Computed values

* methylated amorphous SiO₂ with 2.8 Si-CH₃/nm² and 1.4 OH/nm² (model of SiOCH), reaction C-H* + RuO4 → C-(RuO4·H)* at a full inhibitor layer of acetic acid (bound by AcOH + OH* → C2H3O2* + H2O; 0.7 per nm²), A = 1.45 nm², P = 10 Pa: transition-state theory on rev-vdW-DF2//r2SCAN+rVV10 (remark: not checked against measurements; one patch of a glass that a learned potential made; the product can fall back, so it assumes a further step that takes 1 s; the slab may have a lower form; with estimated vibrations) log10 of the site-normalized net reaction rate in s⁻¹ at 150 °C, with competing channels neglected -8.8, log10 of the site-normalized net reaction rate in s⁻¹ at 250 °C, with competing channels neglected -7.8, log10 of the site-normalized net reaction rate in s⁻¹ at 350 °C, with competing channels neglected -8.6